We ran r2SCAN meta-GGA on KBeB3N4 (Pmc21) and found that its Λ_50 at 300 K (phonon BTE, r2SCAN) is 20.9 nm, its direction-averaged phonon thermal conductivity of the isotopically pure crystal at 300 K from the Boltzmann transport equation with r2SCAN is 23.89 W m-1 K-1 and its proportion of heat-carrying phonon scattering due to four-phonon interactions in an r2SCAN BTE calculation at 300 K is 9 %.

We ran r2SCAN meta-GGA on La2O2Te (I4/mmm) (temperature: 300) and found that its Λ_50 at 300 K (phonon BTE, r2SCAN) is 25.8 nm.